Computed values

* ZrSiS (P4/nmm), -3% biaxial strain in the (110) plane: vdW-DF lowest q = 0 optical phonon frequency ν_opt (minus sign if imaginary) 124.7 1/cm